Computed values

Compound  Case  Theory  Remark  Peak cross-section of the O K-edge absorption (1st of 2 peaks) [Mb]  Peak cross-section of the O K-edge absorption (2nd of 2 peaks) [Mb]
glassy InGaZnO<sub>4</sub>  O atom (of a hydroxyl; neighbours Ga at 2.02 Å (which has 5 O), Zn at 2.02 Å (5 O), Ga at 2.08 Å (5 O); H at 0.970 Å; 0.97 Å from the defect) at interstitial H (charge +1; as a hydroxyl; nearest metals Ga at 2.4 Å, Ga at 2.7 Å, Zn at 2.7 Å, Ga at 2.8 Å and Ga at 3.2 Å), 1 eV line broadening, absolute energy scale set by the measured peak of ZnO  LAK with a full core hole on r2SCAN geometries  not checked against measurements; a learned potential made the glass; includes a lasting rearrangement of the glass  1.32  0.76